Computed values

La2Ag3 [Cmcm] / r2SCAN meta-GGA / NN Ag–Ag separation: 2.73 Å / nearest-neighbour La–Ag distance: 3.21 Å
K2CuCrS4 [Fddd] / r²SCAN with spin–orbit coupling / magnetic anisotropy energy density: 0.0037 MJ/m³ / magnetic anisotropy ΔE: 0.0043 meV per magnetic atom
ScMnC [C2/m] / r²SCAN with spin–orbit coupling / mL(Mn) with the spin axis along [0.80 0 1]: 0.004 Bohr magnetons / mL(C) with the spin axis along [0.80 0 1]: -0.001 Bohr magnetons / mL(Mn) with the spin axis along [−0.41 0 1]: 0.003 Bohr magnetons / mL(C) with the spin axis along [−0.41 0 1]: -0.002 Bohr magnetons
tungsten disulfide [P-6m2], n-type carriers / HSE06 with spin–orbit coupling / peak thermoelectric power factor per relaxation time at 300 K: 28 ×10¹⁰ W/(m K² s) / peak thermoelectric power factor per relaxation time at 600 K: 68 ×10¹⁰ W/(m K² s) / peak thermoelectric power factor per relaxation time at 900 K: 100 ×10¹⁰ W/(m K² s)
VPt9Al2 [P4/mmm] / r²SCAN with spin–orbit coupling / magnetic anisotropy energy density: 1.06 MJ/m³ / magnetic anisotropy ΔE: 1.2 meV per magnetic atom
La5Sc4Au4 [I4/m] / r2SCAN meta-GGA / abs(CQ) for Au: 328 MHz / highest zero-field quadrupole resonance frequency of the Au nuclei: 186 MHz
Ba2HgF8 [Immm] / r2SCAN meta-GGA / EFG asymmetry (Ba): 0.26 / Vzz(Hg): 10.7 ×10²¹ V/m² / EFG asymmetry (Hg): 0.20
FePd7Cu4 [P-3m1] / r²SCAN with spin–orbit coupling / orbital moment μL of Fe for spins parallel to the c axis: 0.048 Bohr magnetons / Fe orbital moment for magnetization along the a axis: 0.057 Bohr magnetons